formula; symmetry; system; functional; remark; result
amorphous SiO2 with 4.1 OH per nm²; -; "etch step (*O)SiF3 + H2O(g) → *OH + SiF3(OH)(g) (H2O breaking the last Si-O back bond; once the site has reacted with 1 HF), at a site where one Si atom starts bonded to F at 1.56, F at 1.57, F at 1.57, O at 1.59 Å, 1.45 nm² cell"; rev-vdW-DF2//r2SCAN+rVV10; "r2SCAN+rVV10 missed its lab check on barriers; a higher saddle may lie on the way; one patch of a glass that a learned potential made; one site of one small amorphous model; the surface is metastable, as it has a lower form"; "intrinsic barrier from the adsorbed state 1.15 eV; ΔETS (relative to the separated reactants) 0.39 eV; energy barrier of the back reaction from the adsorbed products 1.03 eV"
wurtzite AlN; P63mc; vacancy of Al next to a vacancy of N, charge +1, spin 1/2, about C1 symmetry; DD-PBE0 on HSE06 geometries; -; "net spin magnetization summed over all Al sites 0.01 electrons; net spin magnetization summed over all N sites 0.99 electrons"
interstitial H near the interface of amorphous Al2O3 on amorphous InGa3Zn2O8; -; 4.0 Å into the amorphous InGa3Zn2O8 from interface 1, bonded to 1 O at charge +1, bonded to 1 Ga + 1 Zn at charge -1; TASK; "one site in one model; includes a wider rearrangement of the stack; the same calculation in HSE06 missed its lab check"; effective electron correlation energy, U_eff, of the defect in charge state 0 -5.22 eV
bare TiN (100) substrate; -; "surface Ti atom (bonded to 5 N, and to Cl of the adsorbate; 0.1 Å below the adsorbate-free surface's top heavy atom; one of 2 alike) beside reacted SiH2Cl2 (split into ClH2Si (on Ti) and Cl (on Ti)), surface coverage 0.86 nm⁻²"; r2SCAN ΔSCF on r2SCAN+rVV10 geometries; "its lab check passed, but had no case like this; its calibration, in a metal, may not carry over; other products may be lower"; binding energy of the Ti 2p3/2 photoemission line (zero at the Fermi level, calibrated using one measured line) 454.97 eV
amorphous Al2O3 surface with OH at an areal density of 7.2 nm⁻²; -; "surface Al atom (bonded to 5 O, and to N of the adsorbate; 1.9 Å below the adsorbate-free surface's top heavy atom) beside intact adsorbed benzotriazole, surface coverage 0.90 nm⁻²"; HSE06 ΔSCF on r2SCAN+rVV10 geometries; "its lab check passed, but had no case like this; one small patch, and a learned potential made the glass; the surface is metastable, as it has a lower form; its calibration, in a metal, may not carry over"; Al 2p3/2 binding energy (referenced to the vacuum level of the adsorbate-free surface, calibrated to one measured line) 79.71 eV
otherwise hydrogen-terminated Si(110) surface; -; "band of the torsion of SiH bonded to Si (mixed with the bend of H bonded to two Si; one mode per cell) at the reacting site after the step SiH2CH3* → SiH* + CH4(g) (at two bonded surface atoms (Si-SiH2CH3 and Si-H)), 1.3 nm² supercell"; DFT (PBEsol); the product may have lower forms; vibrational frequency in the harmonic approximation 476 cm⁻¹
InGaZnO4; P2/m; P on O's site, with its cations ordered, on the O site with 2 Ga + 2 Zn neighbours at a mean 2.03 Å, net spin 1 μB at charge 0 and 0 μB at charge -1, in a metastable form at charge -1; r2SCAN + one-dimensional multiphonon theory with HSE06 coupling; "one charge is never the lowest (negative U); other routes probably dominate; such values missed their lab check badly, and real capture can be far faster"; hole capture cross-section σp at room temperature via direct multiphonon emission, defect charge q = -1 before capture 8.2e-17 cm²
gas-phase reaction Fe(CO)4(OH2) → Fe(CO)4 + H2O; -; -; a collision-limit estimate on r2SCAN-D4//PBE0-D3(BJ); "not checked against measurements; a ground state's spin is unsure; at the collision or kT/h limit"; "upper limit of log10 k∞ (k∞ in s⁻¹) at 300 °C 13.1; upper limit of log10 k∞ (k∞ in s⁻¹) at 400 °C 13.1"
the gas-phase abstraction Ru(cymene)(tmm) + OH → Ru(cyclo[C(C(CH3)2)CHCHC(CH3)CHCH])(tmm) + H2O; -; cymene: p-cymene, tmm: trimethylenemethane; ωB97X-D3(BJ); -; "length of the reacting C–H bond in the first reactant 1.10 Å; Mayer bond order of the reacting C-H bond in the first reactant 0.92; q(Ru) (Hirshfeld, reactant 1) 0.34 e; q(C) at the reaction center of reactant 1 (Hirshfeld) -0.03 e"
InGaZnO4 (R3m) with Si on 25% of the Zn sites (3.1×10²¹ cm⁻³); -; crystal with Ga and Zn in separate layers, periodic array of neutral dopants, at the undoped r2SCAN lattice, no spin-orbit coupling; r2SCAN meta-GGA; not checked against measurements; free-electron count per dopant 2
HCl on Si-terminated tetragonal WSi2(112); -; -; detailed balance with unit sticking on optB88-vdW//rev-vdW-DF2; the same calculation in rev-vdW-DF2 missed its lab check on binding energies; "desorption rate constant at 200 °C, log10(k/s⁻¹) 11.2; desorption rate constant at 300 °C, log10(k/s⁻¹) 11.6; desorption rate constant at 400 °C, log10(k/s⁻¹) 11.9"
gas-phase dissociative electron attachment e⁻ + Ir(Me-amd)(cod) → Ir(Me-amd)⁻ (rearranged) + cod; -; Me-amd: N,N'-dimethylacetamidinato, cod: 1,5-cyclooctadiene; B2GP-PLYP-D3(BJ)//ωB97X-D3(BJ); "not checked against measurements; includes a large, rough spin-orbit shift; spin-contaminated"; thermochemical threshold at 0 K 4.68 eV